Calculations on S substituting for Br (site 1 of 2) in Tl2PdFBr3 (Amm2) (1 in 12) with LDA (remark: doubtful: the moment doesn't fit the electron count, so bands are partly filled on this k-mesh) yield a total spin moment ms of the cell of 0.630 μB and a largest local spin magnetic moment μ_spin of 0.344 μB.